DFT results

cesium silver titanium telluride (Cs2Ag2TiTe4) in C222, #21 was studied in r2SCAN (remark: doubtful), where its hole effective mass (harmonic mean over directions) equals 0.769 m₀.
Within PBEsol, Ba6S5Te in C2/m (remark: doubtful) is found to have an average electron effective mass of 0.42 m₀.
WMoRu2 intermetallic in Cmmm, #65 (using the WMoPt2 cell parameters) was studied in LDA, where its density of states within about 0.2 eV of the Fermi energy equals 1.181 states/eV per atom and its avg. Fermi velocity vF equals 4.547 10⁵ m/s.
Within PET-OMat-S (machine-learned potential), Ga3Al2N3P2 in R3m is found to have a lowest zone-center optical phonon frequency (negative if imaginary) of 66.89 1/cm.
Ag3PSe4 in P-43m was studied in HSE06 (remark: doubtful), where its computed band-gap energy equals 0.8 eV.
tantalum niobium molybdenum carbide (TaNb3Mo2C3) in P3m1, #156 was studied in PBEsol, where its bulk elastic modulus equals 256 GPa.
TaVTi4Ga2 intermetallic in I4/mmm, #139 ((001)-plane biaxial strain: +1%) was studied in v2-sregTM, where its density of states within about 0.2 eV of the Fermi energy equals 1.147 states/eV per atom, its spin polarisation of the electronic states near the Fermi level equals -18.07 % and its maximum local spin moment equals 1.351 Bohr magnetons.
Within HSE06, BiBaAsB2O7 in R3, #146 is found to have a computed band-gap energy of 4.5 eV.
Within PBEsol, strontium scandium niobium oxide (Sr2ScNbO6) in Fm-3m, #225 (remark: doubtful) is found to have a hole effective mass (harmonic mean over directions) of 1.265 m₀.
scandium gallium nitride (Sc7GaN8) in Cmmm, #65 was studied in PBEsol, where its bulk elastic modulus equals 212 GPa.
Ga2Te2S3 in C2/m, #12 was studied in HSE06+D3(BJ), where its bulk elastic modulus equals 28 GPa.
magnesium tin zinc oxide (Mg2SnZnO4) in Pmm2, #25 was studied in SCAN0, where its computed min. direct gap equals 3.524 eV.
Within PBEsol on HSE06 bands with spin–orbit coupling, ZnO in I4cm is found to have a spherically averaged electron mobility μn (300 K) of 206.4 cm²/(V s), a μe,ab (300 K) of 216.3 cm²/(V s), a μe,∥c (300 K) of 186.7 cm²/(V s), a mean μe in the strained plane at room temperature of 201.5 cm²/(V s) and a μe at room temperature (⊥ strained plane) of 216.3 cm²/(V s). When ZnO (P63mc) is measured, the electron mobility is 167 cm²/(V s) (along c). When ZnO (hexagonal, P63mc) is measured, the electron mobility is 150 cm²/(V s) (single crystal, 9.3e+16 carriers per cm³, in the basal plane, Hall mobility, hydrothermal, n-type). When ZnO (wurtzite, P63mc) is measured, the electron mobility is 200 cm²/(V s) (bulk).
Zn5S3SeTe in R3m, #160 ((10-10)-plane biaxial strain: +3%) was studied in r2SCAN+SOC, where its volume per atom equals 23 Å3/atom.
Cd3ZnO4 in Pm was studied in MACE-MPA-0 (machine-learned potential), where its volume per atom equals 16 Å3/atom.
Within r2SCAN, zincblende AlP ((111)-plane biaxial strain: -2.4%) is found to have an E(ε) − E(0) of 15.63 meV/atom and a ⟨σ∥⟩ (tension positive) of -5.234 GPa.